Simulation summary

Sn₅SSe₃Te (space group R3m, rhombohedral), +1.5% axial strain in the [0001] direction by SevenNet-l3i5 (machine-learned potential) => average volume per atom 28.6 Å³/atom
CdHgZn6Te8 (space group P3m1) by LDA (remark: doubtful: it includes the strain energy of another functional's geometry) => formation energy from the elements -0.22 eV/atom
Mg5HgO6 (space group C2/m) by SevenNet-l3i5 (machine-learned potential) => formation energy from the elements -2.19 eV/atom
In2HgTe2 (space group P21/m) by PBEsol => N(E) within ~0.2 eV of E_F 0.376 states/eV per atom, VRH shear modulus G 9.19 GPa, isotropic Young's modulus in the Voigt–Reuss–Hill (VRH) scheme 25.40 GPa, Poisson's ratio (Voigt–Reuss–Hill average) 0.382, isotropic aggregate V_P 2.507 km/s, v_t (polycrystal) 1.095 km/s
ScLiS₂ (space group P3m1, trigonal) by HISS+SOC => lowest Γ-point phonon frequency excluding acoustic modes (imaginary reported as negative) 171.9 1/cm
LiMgPtP (space group F4̄3m, cubic) by HSE06 => formation energy from the elements -0.66 eV/atom
Cu₈Co (space group I4/mmm, tetragonal) by PET-OMat-S (machine-learned potential) => average volume per atom 11.7 Å³/atom
Rb₂SCl₆ (space group Fm3̄m, cubic), keeping the Rb₂SeCl₆ lattice by HSE06+BSE => binding energy of the lowest Q = 0 exciton 1.186 eV, photon energy of the first optically allowed exciton resonance 2.374 eV
Sc₆WO₁₂ (space group R3̄, rhombohedral) by r2SCAN => lowest Γ-point phonon frequency excluding acoustic modes (imaginary reported as negative) 135.2 1/cm, ε_∞ (isotropic average) 4.815, isotropically averaged refractive index n(λ → ∞) 2.194, birefringence (n_e − n_o) -0.051
Ag₈SF₆ (space group R3̄, rhombohedral) by HSE06 => formation energy from the elements -0.89 eV/atom
Ca₂BiBr (space group R3̄m, rhombohedral), +2% axial strain in the [0001] direction by SOGGA11 => lowest Γ-point phonon frequency excluding acoustic modes (imaginary reported as negative) -36.46 1/cm
Ta2CTe2 (space group R-3m) by rVV10 (remark: without LO-TO splitting) => highest Γ-point phonon frequency 521 1/cm
Sc₃SbBi₂ (space group P3̄m1, trigonal) by MACE-MPA-0 (machine-learned potential) => VRH shear modulus G 35.21 GPa, isotropic Young's modulus in the Voigt–Reuss–Hill (VRH) scheme 88.78 GPa, elastic stiffness constant C11 106.7 GPa, elastic stiffness constant C12 34.81 GPa, elastic stiffness constant C13 44.71 GPa, elastic stiffness constant C33 94.76 GPa
SbInSe₃ (space group R3c, rhombohedral) by r2SCAN => lowest Γ-point phonon frequency excluding acoustic modes (imaginary reported as negative) 33.46 1/cm
TiNbNi₂Zn₂ (space group P3̄m1, trigonal), +1% axial strain in the [11̄00] direction by PBEsol => N(E) within ~0.2 eV of E_F 0.433 states/eV per atom, strain energy per atom 0.942 meV/atom, uniaxial normal stress (compression negative) 2.352 GPa
BiPO₄ (space group Cmcm, orthorhombic) by HSE06 => computed bandgap 5.17 eV [expt.: BiPO4 (phase not stated): band gap = 4.2 eV (approximate value)]